Calculated properties

r²SCAN predicts that an O atom (neighbours In at 2.18 Å (which has 5 O), In at 2.23 Å (4 O), In at 2.23 Å (5 O), In at 2.25 Å (6 O); 2.77 Å from the defect) at an O vacancy holding one H (charge 0; as H on metal; the missing O was bonded to 2 In and 1 Zn; nearest metals In at 1.9 Å, In at 2.1 Å, Zn at 2.1 Å, Ga at 3.3 Å and Zn at 3.4 Å) in amorphous InGaZnO₄ generated with a cooling rate of 3 K/ps (remark: a learned potential made the glass; it may ionize in a larger cell; this form is never the stable one in HSE06) has a net s spin on the atom (in its PAW sphere) of 0.015 electrons and a net p spin on the atom (in its PAW sphere) of 0.066 electrons. r²SCAN predicts that an O atom (neighbours Zn at 1.91 Å (which has 3 O), In at 2.14 Å (6 O), In at 2.20 Å (6 O); 2.99 Å from the defect) at an O vacancy holding one H (charge 0; as H on metal; the missing O was bonded to 1 In, 1 Ga and 1 Zn; nearest metals Zn at 1.7 Å, Ga at 1.8 Å, In at 2.3 Å, Zn at 3.4 Å and Zn at 3.5 Å) in non-crystalline In–Ga–Zn oxide with [In]:[Ga]:[Zn] = 5:1:6 (remark: a learned potential made the glass; it may ionize in a larger cell; this form is never the stable one in HSE06) has a net s spin on the atom (in its PAW sphere) of 0.006 electrons and a net p spin on the atom (in its PAW sphere) of 0.062 electrons. LAK on r2SCAN geometries predicts that a Ga atom (neighbours O at 1.86, 1.88, 1.89, 1.94 and 2.14 Å; nearest metal Zn at 2.94 Å; 4.63 Å from the defect) at an O vacancy holding one H (charge 0; as H on metal; the missing O was bonded to 3 Ga; nearest metals Ga at 1.7 Å, Ga at 1.9 Å, Ga at 2.3 Å, Zn at 3.4 Å and Zn at 3.7 Å) in amorphous oxide of Ga and Zn in the atomic ratio 1:2 (remark: a learned potential made the glass; it may ionize in a larger cell; this form is never the stable one in HSE06) has a net s spin on the atom (in its PAW sphere) of 0.007 electrons, a net p spin on the atom (in its PAW sphere) of 0.006 electrons and a net d spin on the atom (in its PAW sphere) of 0.001 electrons. LAK on r2SCAN geometries predicts that a Ga atom (neighbours O at 1.79, 1.82 and 1.91 Å; nearest metal Ga at 2.91 Å; 1.79 Å from the defect) with the most spin in its sphere at an O vacancy (charge +1; the missing O was bonded to 3 Ga; nearest metals Ga at 1.6 Å, Ga at 1.8 Å, Ga at 2.1 Å, In at 3.1 Å and Ga at 3.6 Å) in amorphous oxide of In and Ga in the atomic ratio 1:2 (remark: a learned potential made the glass; it may ionize in a larger cell; this form is never the stable one in HSE06) has a net s spin on the atom (in its PAW sphere) of 0.041 electrons, a net p spin on the atom (in its PAW sphere) of 0.053 electrons and a net d spin on the atom (in its PAW sphere) of 0.018 electrons. LAK on r2SCAN geometries predicts that a Ga atom (neighbours O at 1.90, 1.91, 1.92, 1.94 and 2.16 Å; nearest metal Zn at 2.75 Å; 4.41 Å from the defect) at an O vacancy (charge +1; the missing O was bonded to 1 Ga and 3 Zn; nearest metals Ga at 1.7 Å, Zn at 2.0 Å, Zn at 2.6 Å, Zn at 2.8 Å and Ga at 3.2 Å) in amorphous oxide of Ga and Zn in the atomic ratio 1:5 (remark: a learned potential made the glass; this form is never the stable one in HSE06) has a net s spin on the atom (in its PAW sphere) of 0.001 electrons, a net p spin on the atom (in its PAW sphere) of 0.002 electrons and a net d spin on the atom (in its PAW sphere) of 0.001 electrons. LAK on r2SCAN geometries gives a Ga atom (neighbours O at 1.86, 1.99, 2.02 and 2.03 Å; nearest metal Ga at 2.92 Å; 1.67 Å from the defect) with the most spin in its sphere at an O vacancy holding one H (charge 0; as H on metal; the missing O was bonded to 3 Ga; nearest metals Ga at 1.5 Å, Ga at 1.7 Å, Ga at 2.7 Å, Ga at 2.8 Å and Ga at 3.4 Å) in Ga₂O₃ in the amorphous state (remark: a learned potential made the glass; this form is never the stable one in HSE06) a net s spin on the atom (in its PAW sphere) of 0.129 electrons, a net p spin on the atom (in its PAW sphere) of 0.106 electrons and a net d spin on the atom (in its PAW sphere) of 0.008 electrons. r²SCAN predicts that a Zn atom (neighbours O at 1.83 and 1.87 Å; nearest metal Ga at 2.62 Å; 2.04 Å from the defect) at an O vacancy holding one H (charge 0; as H on metal; the missing O was bonded to 2 Ga and 2 Zn; nearest metals Zn at 2.0 Å, Zn at 2.1 Å, Ga at 2.1 Å, Ga at 2.3 Å and Zn at 3.1 Å) in non-crystalline In–Ga–Zn oxide with [In]:[Ga]:[Zn] = 1:3:6 (remark: a learned potential made the glass; this form is never the stable one in HSE06) has a net s spin on the atom (in its PAW sphere) of 0.037 electrons, a net p spin on the atom (in its PAW sphere) of 0.060 electrons and a net d spin on the atom (in its PAW sphere) of 0.028 electrons. HSE06 on r2SCAN geometries predicts that an O atom (neighbours Ga at 1.92 Å (which has 4 O), Ga at 1.92 Å (4 O), Zn at 2.14 Å (4 O), Zn at 2.15 Å (5 O); 5.27 Å from the defect) at an O vacancy holding one H (charge 0; as H on metal; the missing O was bonded to 2 Ga and 1 Zn; nearest metals Ga at 1.9 Å, Ga at 2.0 Å, Zn at 3.4 Å, Ga at 3.7 Å and Ga at 3.7 Å) in amorphous oxide of Ga and Zn in the atomic ratio 1:1 (remark: a learned potential made the glass; this form is never the stable one in HSE06) has a net s spin on the atom (in its PAW sphere) of 0.009 electrons and a net p spin on the atom (in its PAW sphere) of 0.036 electrons.